Computed values

Compound; Space group; System; Functional; Remark; E_f [eV atom⁻¹]
rhombohedral ordered In0.5Ga0.5P; R3m; ordering with R3m symmetry, 38% of pairs unlike; DFT (r2SCAN); -; -0.40
InAl3PAs3; P3m1; -; hybrid DFT (HSE06); doubtful: it includes the strain energy of another functional's geometry; -0.55